Within RPBE//rev-vdW-DF2, NH2 adsorbed on Ru(0001) precovered with 2.9 PF3 per nm² (1.02 nm² cell) (remark: the same calculation in rev-vdW-DF2 missed its lab check on clean surfaces) is found to have a formation energy w.r.t. NH₃(g) + H₂(g) of -0.22 eV and a ΔΔE_ads vs. clean surface (positive = weaker binding) of -0.03 eV.

A Rh-on-Sn substitution (Rh_Sn) in rutile SnO₂ in P4₂/mnm, No. 136 (charge 0, spin 1/2, about D2h symmetry, nucleus: Sn with 6 O at 2.06 to 2.07 Å, 3.18 Å from the atom with the most spin, mean of 2 alike) was studied in DD-PBE0 on HSE06 geometries (remark: the isotropic part lacks core polarization), where its isotropic component of the tin-119 hyperfine tensor equals 34.4 MHz and its anisotropic ¹¹⁹Sn hyperfine coupling constant b (A∥ = a + 2b) equals -0.64 MHz.

A Ti atom (in Br3Ti; bonded to 3 Br, and to 2 O of the surface) of the adsorbed product of the step O-H* + TiBr4 → O-TiBr3* + HBr on hydroxylated anatase TiO₂(001) surface (4.7 terminal OH/nm²) (coverage 0.78 per nm²) was studied in HSE06 ΔSCF on r²SCAN+rVV10 geometries (remark: its lab check passed, but had no case like this; the real surface's full reconstruction is left out; its calibration, in a metal, may not carry over; the product may have lower forms; less sure for a transition metal in a compound), where its binding energy E_b of the titanium 2p3/2 level with respect to the vacuum level of the surface without adsorbates (calibrated to one measured line) equals 463.10 eV.

An O atom (bonded to 2 In and 1 Zn; 1.73 Å from the defect) at interstitial H (charge +1; as a hydroxyl; nearest metals Zn at 2.2 Å, Zn at 2.6 Å, Ga at 2.7 Å, Ga at 2.8 Å and In at 2.9 Å) in non-crystalline In–Ga–Zn oxide with [In]:[Ga]:[Zn] = 1:2:1 was studied in r2SCAN (remark: not checked against measurements; a learned potential made the glass; without the cell's charged background, about 0.2 eV higher per unit of positive charge; with the core hole its sign may differ), where its initial-state oxygen 1s core-electron binding energy minus its mean value in the film without defects equals 0.03 eV and its initial-state oxygen 1s core-electron binding energy minus that of the same atom without the defect equals 0.46 eV.

an adlayer of vtms on Al/Cu-terminated η2-CuAl(001) (axes b < c < a) (1.48 nm² cell, vtms: vinyltrimethylsilane, SiC5H12) was studied in rev-vdW-DF2, where its work function Φ at 0.7 nm⁻² equals 4.24 eV, its mean Bader partial charge summed over each adsorbate, at 0.7 adsorbates per square nanometer equals -1.35 e, its work function Φ at 1.4 nm⁻² equals 4.34 eV, its mean Bader partial charge summed over each adsorbate, at 1.4 adsorbates per square nanometer equals -1.33 e, its work function Φ at 2.0 nm⁻² equals 4.37 eV and its mean Bader partial charge summed over each adsorbate, at 2.0 adsorbates per square nanometer equals -1.32 e.

Sr on Hf's site next to interstitial Li in monoclinic HfO2 in P21/c (net spin 1 μB at charge 0 and 0 μB at charge -1, in a metastable form at charge -1) was studied in HSE06 (remark: one charge is never the lowest (negative U)), where its offset ΔQ of the potential energy curve minima for charge states 0 and -1 equals 4.48 amu^½ Å and its peak atomic displacement for the 0/-1 charge-state pair equals 0.32 Å.

a single silicon atom on a pristine suspended graphene membrane was studied in rev-vdW-DF2 on r²SCAN+rVV10 geometries (remark: r2SCAN+rVV10 missed the one such barrier measured; bonds of the sheet break open; partly strain, at r2SCAN+rVV10's lattice constant), where its energy at the permeation saddle point (free-atom limit taken as zero) equals 5.65 eV.

Within HSE06, an O vacancy near the interface of SiO2 on Si(110) (3.4 Å into the amorphous SiO2 from interface 2, at a site bonded to 2 Si) (remark: one site in one model; one charge is only metastable; its rebonding leaves an atom further out short of a bond; this method missed its lab check) is found to have an energy of the +2/0 charge transition level above the valence-band maximum of silicon of -0.19 eV, an E_c − E(+2/0), Si of 1.32 eV, a trap energy E_T − E_V for the +2/0 transition, with respect to the a-SiO₂ valence band of 3.40 eV and a separation between the amorphous SiO₂ conduction-band edge and the +2/0 trap level, E_C − E_t of 4.07 eV.